Computed values

The point defect Bi_{Sb} in PtSbSe [P213] (substituted fraction x = 1/16) was studied in r2SCAN, where its unit cell dimension a equals 6.398 Å, its mean dopant-site bond length (CN = 4) equals 2.755 Å and its relative change in mean atomic volume equals 0.327 %.

The point defect Be_{Ru} in orthorhombic ruthenium diboride (substituted fraction x = 1/8) was studied in r²SCAN+SOC, where its energy of substitution equals 2.37 eV.

The point defect V_{Si}[0] in HfWSi [Pnma] (24-atom supercell, referenced to the pure elements) was studied in rev-vdW-DF2 (remark: doubtful: it includes the strain energy of another functional's geometry), where its formation energy equals 3.70 eV.

The (100) surface of Sc5AsSe5 [C2/m] (11.4 Å film) was studied in r2SCAN, where its average DOS within approximately ±0.2 eV of the Fermi level equals 0.534 states/eV per atom.

Within optB88-vdW, the (11-20) surface of V2ZnN [R-3m] (4.3 Å film) (remark: doubtful: it includes the strain energy of another functional's geometry) is found to have a surface energy γ of 2.59 J/m^2.

LaPtAs [P-6m2] was studied in PET-OMat-S (machine-learned potential), where its E_f equals -1.31 eV/atom.

Within r²SCAN+D3(BJ), In2Ga2Se3Te [Pm] is found to have a unit cell dimension a of 6.838 Å, a cell parameter along the b axis of 3.967 Å, a unit cell dimension c of 16.81 Å, a density of 5.344 g/cm³, an average distance from each atom to its closest neighbor of 2.580 Å and a β angle of the conventional unit cell of 90.88 degrees.

Within HSE12s, the (010) facet of Ca2Ni [Pnma] (film thickness 9.9 Å) is found to have a computed band-gap energy of 0.00 eV.

Within r2SCAN, the (110) surface of MgZr3Ti2 [P4/mmm] (6.4 Å film) is found to have a vacuum work function of 3.67 eV.

The (110) surface of Rb2AgRhCl6 [Fm-3m] (7.0 Å film) was studied in HSE12s, where its computed band-gap energy equals 2.65 eV.

Within PBEsol, the (010) surface of Rb4Au2O [C2/m] (6.5 Å film) is found to have a CBM depth below vacuum of 1.79 eV.

Within r2SCAN, the (110) facet of FePt2Zn [P4/mmm] (film thickness 5.9 Å) is found to have a vacuum work function of 4.93 eV.